DFT results

Task: estimate the PBEsol result for Ta$_5$Au in Cmmm.
Answer: D(E) averaged from about 0.2 eV below to about 0.2 eV above E$_F$ 0.904 states/eV per atom, arithmetic mean of the Voigt and Reuss shear moduli 65.72 GPa, VRH Young's modulus 178.9 GPa, isotropic Poisson ratio (VRH) 0.361, polycrystalline longitudinal sound velocity 4.156 km/s and v$_t$ (polycrystal) 1.939 km/s

Q: What does PBEsol give for the (10-10) surface of WMoC in P-3m1 (7.9 Å film)?
A: The D(E) averaged from about 0.2 eV below to about 0.2 eV above E$_F$ is 0.664 states/eV per atom.